Calculated properties

We ran LDA on r2SCAN+rVV10 geometries on the (11-20) 180° domain wall in wurtzite BN ({11-20} inversion domain boundary, biaxially strained by -4% in the plane normal to [0001]) (remark: not checked against measurements) and found that its domain-wall energy is 1192.7 mJ/m² and its domain-wall motion barrier per unit wall area is 1115.6 mJ/m².

We ran r2SCAN meta-GGA on a Ga atom (bonded to 4 O at 1.79 to 1.90 Å) (the lower in coupling of 2 such) in low-density amorphous InGaZnO4 (5.24 g/cm³) (quenched, defect-free, sample ID 3) (remark: such values missed their lab check; a learned potential made the glass; the sign means little, as η is near 1) and found that its nuclear quadrupole coupling constant C_Q of ⁷¹Ga is 13.9 MHz and its asymmetry parameter η of the electric field gradient tensor is 0.94.

When gaseous InH3(OMe2) (name: (dimethyl ether)trihydridoindium) is calculated with binary-encounter-Bethe (BEB) theory on Hartree-Fock orbitals with an ωB97M-V threshold (remark: not checked against measurements), the total electron-impact ionization cross section at 10 eV is 0.0874 Å², the total electron-impact ionization cross section at 12 eV is 0.859 Å², the total electron-impact ionization cross section at 15 eV is 2.08 Å², the total electron-impact ionization cross section at 20 eV is 4.55 Å², the total electron-impact ionization cross section at 30 eV is 8.26 Å² and the total electron-impact ionization cross section at 50 eV is 11.5 Å².

We ran PBEsol + Landauer transport on P substituting for Sc at the Σ3 (112)[1-10] symmetric tilt grain boundary in L12 Al3Sc (with 1.22 solute atoms per square nanometre) (remark: the same calculation in r2SCAN missed its lab check on pure metals' clean boundaries; may not be converged) and found that its RA_doped − RA_clean is 0 fΩ m², its specific resistance is 1.74 fΩ m², its 1 − T̄ (T̄ = mean electron transmission probability) is 49.5 % and its Landauer G/A is 0.2851 ×10¹⁵ S/m².

We ran PW6B95-D3(BJ)//ωB97X-D3(BJ) on the gas-phase protolysis Ni(CH2CHCH2)Cp + N2H4 → Ni(NH2NH)Cp + CH3CHCH2 (remark: the same calculation in ωB97M-V missed its lab check on activation energies) and found that its ΔH‡ (298 K, singlet path, vs. separated reactants) is 74.7 kJ mol⁻¹.

When the reaction SiH3Cl* → SiH3* + Cl* on Si-terminated C54-TiSi2(111) is calculated with rev-vdW-DF2 (remark: this method missed its lab check), the apparent activation energy relative to the gas-phase reactant is -0.07 eV.

We ran DFT (PBEsol) on Ni2 Se1 Ta1 Te1 (space group Pnma, #62) (crystal structure from r2SCAN, cell edges b, a, c in order of increasing length) (remark: without dispersion, so weakly bound layers or chains may lie too far apart) and found that its Sharvin conductance per unit area through the (001) plane is 0.0648 ×10¹⁵ S/m², its Sharvin conductance per unit area through the (100) plane is 0.464 ×10¹⁵ S/m², its Sharvin conductance per unit area through the (010) plane is 0.412 ×10¹⁵ S/m², its Sharvin conductance per unit area through the (110) plane is 0.416 ×10¹⁵ S/m², its Sharvin conductance per unit area through the (101) plane is 0.435 ×10¹⁵ S/m² and its Sharvin conductance per unit area through the (011) plane is 0.404 ×10¹⁵ S/m².

When the reaction OH* + aniline → NHPh* + H2O on disordered RuO2 layer on Ru(0001), with 3.8 OH per nm² (a model of ruthenium's native oxide) (1.57 nm² cell, gas at 10 Pa) is calculated with transition-state theory on r2SCAN+rVV10 (remark: this method missed its lab check on sticking probabilities; a lower path may exist; no saddle was found; one patch of a glass that a learned potential made), the log10 of the reaction probability per surface collision at 250 °C is -0.7.

When the reaction RuOF4(g) + 2 HCHO(g) → Ru(s) + CO2(g) + CO(g) + 4 HF(g) is calculated with ωB97M-V with measured sublimation enthalpies (remark: this method missed its lab check), the reaction enthalpy at 298 K is -6.94 eV.

We ran DD-r2SCAN on P on Si's site next to interstitial H in β-Si3N4 (space group P63/m) (net spin 0 μB at charge +2 and 1 μB at charge +1, in a metastable form at charge +2) (remark: a lower electronic state was found; it has rearranged away from the named sites; one charge is never the lowest (negative U); the pair isn't bound at some charges; one vibration describes it poorly; such values missed their lab check) and found that its Huang–Rhys factor on the q = +2 potential energy surface, starting from the q = +1 structure is 14, its effective vibrational quantum ħΩ at charge +2 along the generalized coordinate Q between charge states +2 and +1 is 350 meV and its effective vibrational quantum ħΩ at charge +1 along the generalized coordinate Q between charge states +2 and +1 is 67 meV.

When the etch step (*Ge)GeF3 + HF(g) + H2O(g) → *GeH + GeF4(g) + H2O(g) (HF breaking the last Ge-Ge back bond, with H2O as the proton's relay; once the site has reacted with 2 HF) on Ge(100)-(2×1), with one H on each dimer atom (1.28 nm² cell) is calculated with r2SCAN+rVV10 (remark: its k-points omit Γ, so the gap may be too wide), the calculated electronic gap of the starting thin slab model, counting surface states is 1.48 eV and the calculated band gap of the thin slab at the transition state, including surface states is 1.24 eV.

We ran HSE06-D3(BJ)//r2SCAN+rVV10 on the reaction Al(PMe3)* + PMe3(g) → Al(PMe3)2* at a top Al atom (originally bonded to 5 F) on amorphous-state AlF3 (1.39 nm² supercell) (remark: not checked against measurements; a state may be metastable; one site of one small amorphous model) and found that its ΔE_uptake of the ligand is -1.18 eV.